[r²SCAN] ordered Hg₀.₅Zn₀.₅Se in I-42d, tetragonal: mh* (harmonic average over directions) = 0.141 m_e, highest Γ-point phonon frequency of the simulation cell = 215.2 cm-1